First-principles data

crystal; symmetry; system; theory; remark; result
the reaction Co(Me-amd)2(g) + 7 CH3CH2OH(g) → Co(s) + 7 CH3CHO(g) + 2 N2(g) + 8 CH4(g); -; Me-amd: N,N'-dimethylacetamidinate; rev-vdW-DF2; this method missed its lab check, putting depositions too far uphill; "ΔE_elec of reaction -1.10 eV; ΔG_rxn (200 °C, each gas at 1 bar) -8.35 eV; ΔG_rxn (300 °C, each gas at 1 bar) -9.60 eV; ΔG_rxn (400 °C, each gas at 1 bar) -10.85 eV"
3C-carborundum; -; defect pair of a P substitutional on Si and an interstitial H atom, 3C polytype, charge +1, spin 1/2, about C3v symmetry, nucleus: P with 1 H at 1.72 Å and 3 C at 1.77 Å, part of the defect and with the most spin; HSE06; this charge is never the stable one; "∫(ρ↑ − ρ↓) dV over the atom's Voronoi cell 0.376 electrons; integrated s spin density inside the atomic PAW sphere 0.022 electrons; atomic p spin population ρ_p (PAW sphere) 0.264 electrons; d contribution to the site's PAW-sphere spin magnetisation 0.007 electrons"
zinc-blende GaAs; F-43m; Ta on Ga's site, charge 0, spin 1, about Td symmetry, nucleus: Ga with 4 As at 2.45 Å, 8.03 Å from the atom with the most spin, mean of 12 alike; PBEsol on HSE06 geometries; the isotropic part lacks core polarization; "isotropic hf interaction constant a of ⁶⁹Ga 4.48 MHz; Ga-69 dipolar hyperfine constant A_dip (A∥ = A_iso + 2A_dip) 0.17 MHz"
splitting of surface-bound Ta(NH2)(HI)I4 into surface-bound Ta(NH2)I4 and HI on the nitrogen-terminated (10-11) face of the epsilon phase of TaN; -; -; optB88-vdW//rev-vdW-DF2; "the same calculation in rev-vdW-DF2 missed its lab check; further bonds break past the saddle"; forward barrier E_a,fwd, referenced to the adsorbed reactant 0.26 eV
SrF2 surface with (111) orientation; -; reaction Sr(dmae)* + F* → Sr vacancy + SrF(dmae)(g) (dmae = 2-dimethylaminoethoxide) at a top Sr atom (originally bonded to 7 F), periodic surface cell, 1.29 nm² in area; r2SCAN+rVV10; not checked against measurements; desorption energy (E_des) of the etch product 6.69 eV
reaction MoHCp(CO)3* → MoCp(CO)3* + H* on Mo(110) precovered with 9.1 CO per nm²; -; slab area 1.75 × 10⁻¹⁴ cm² per cell; r2SCAN+rVV10//rev-vdW-DF2; "the same calculation in rev-vdW-DF2 missed its lab check on clean surfaces' barriers; any barrier to entering the layer is left out"; E_TS relative to the gas-phase reactant -4.49 eV
amorphous In-Ga-Zn oxide (In:Ga:Zn = 3:1:1); -; "O atom (bonded to 1 In and 2 Ga; 3.56 Å from the defect) at interstitial H (charge -1; as H on metal; nearest metals Zn at 1.6 Å, Ga at 1.8 Å, In at 3.1 Å, In at 3.3 Å and In at 3.3 Å)"; LAK on r2SCAN geometries; "such values missed their lab check; a learned potential made the glass; usually not the lowest form at this charge"; C_Q(¹⁷O) 3.30 MHz
non-crystalline In–Ga–Zn oxide with [In]:[Ga]:[Zn] = 10:1:1; -; "In atom (neighbours O at 2.06, 2.16, 2.19 and 2.25 Å; H at 1.76 Å; nearest metal Zn at 3.12 Å; 1.76 Å from the defect) at interstitial H (charge -1; as H on metal; nearest metals In at 1.8 Å, In at 2.8 Å, Zn at 2.9 Å, Ga at 3.2 Å and In at 3.2 Å)"; r2SCAN; "such values missed their lab check, which had only other elements; a learned potential made the glass; usually not the lowest form at this charge; includes a lasting rearrangement of the glass"; "C_Q (e²qQ/h) of ¹¹⁵In -278 MHz; EFG asymmetry parameter η 0.46"